Simulation summary

the reaction Si(CH3)3(N(C(CH3)(NCH3))(CH3))* → Me-amd* + Si(CH3)3* on Ir(111), Me-amd: N,N'-dimethylacetamidinate / rev-vdW-DF2 (remark: this method missed its lab check) / activation energy from the adsorbed reactant 0.84 eV / transition-state energy referenced to the vapor-phase reactant -1.13 eV
the reaction Ru(acac)2* → Ru(CH3C(O)CHC(CH2)O)(acac)* + H* on Ru(10-15), acac: acetylacetonate / RPBE//rev-vdW-DF2 / activation energy from the adsorbed reactant 0.56 eV
cyclo[C(C)CHCHCHCH]* → cyclo[C(C)CCHCHCH]* + H* on Rh(211) / r2SCAN+rVV10//rev-vdW-DF2 (remark: the same calculation in rev-vdW-DF2 missed its lab check; the slab's lower magnetic state isn't used) / activation energy from the adsorbed reactant 0.72 eV
Mo(C6H6)(a) → Mo(a) + C6H6(a) on the (111) face of molybdenum / r2SCAN+rVV10//rev-vdW-DF2 (remark: the same calculation in rev-vdW-DF2 missed its lab check; the saddle has no imaginary mode on a rigid slab; an earlier saddle may be higher) / activation energy from the adsorbed reactant 0.95 eV
surface reaction CH3NH* → CH2NH* + H* on the Ni-terminated δ-Ni2Si(100) surface (axes b < a < c) / RPBE//rev-vdW-DF2 / activation energy from the adsorbed reactant 1.04 eV
reaction Ti(N(CH3)2)4* → Ti(CH3NCH2)(N(CH3)2)3* + H* on Si-terminated C54-TiSi2(111) / RPBE//rev-vdW-DF2 (remark: the barrier may be too low, as DFT didn't follow the whole path; the reactant is unbound in this method, so this means little) / activation energy from the adsorbed reactant 1.37 eV
reaction Al(dmap)(CH3)2* → Al(CH3)2* + dmap* on Al-terminated θ-CuAl2(001), dmap: 1-dimethylamino-2-propoxide / r2SCAN+rVV10//rev-vdW-DF2 (remark: the same calculation in rev-vdW-DF2 missed its lab check) / activation energy from the adsorbed reactant 0.81 eV / transition-state energy referenced to the vapor-phase reactant -0.98 eV
the reaction Ti(C2H4)F3* → TiF3* + C2H4* on Al-terminated Al3Ti(110) / RPBE//rev-vdW-DF2 / activation energy from the adsorbed reactant 0.79 eV